First-principles data

According to r2SCAN with HSE06 band edges + a polaron self-interaction correction, the point defect Ga_Zr in ordered Hf₀.₅Zr₀.₅O₂ in P1̄ (an ordered alloy) (remark: a charge may not be stable; this method missed its lab check on levels) has a zero phonon line (electron capture at charge 0) of 4.33 eV, a relaxation energy (electron capture at charge 0) of 1.24 eV, a mean phonon energy (electron capture at charge 0) of 47 meV, a lower bound on the Huang Rhys factor (electron capture at charge 0) of 26.1, a classical barrier to nonradiative capture (electron capture at charge 0) of 1.94 eV and an emission width at 300 K (electron capture at charge 0) of 0.67 eV. According to r2SCAN with HSE06 band edges, the point defect Mg_Si in beta-silicon nitride has a zero phonon line (electron capture at charge -1) of 4.15 eV, a relaxation energy (electron capture at charge -1) of 0.78 eV, a mean phonon energy (electron capture at charge -1) of 93 meV, a lower bound on the Huang Rhys factor (electron capture at charge -1) of 8.3, a classical barrier to nonradiative capture (electron capture at charge -1) of 3.64 eV and an emission width at 300 K (electron capture at charge -1) of 0.65 eV. At the r2SCAN with HSE06 band edges + a polaron self-interaction correction level, interstitial Li in ZrO2 in Pca21 (remark: the carriers may be the host's own; a lower state may be missing) shows a zero phonon line (hole capture at charge 0) of 4.79 eV, a relaxation energy (hole capture at charge 0) of 0.91 eV, a mean phonon energy (hole capture at charge 0) of 64 meV, a lower bound on the Huang Rhys factor (hole capture at charge 0) of 14.2, a classical barrier to nonradiative capture (hole capture at charge 0) of 4.16 eV and an emission width at 300 K (hole capture at charge 0) of 0.62 eV.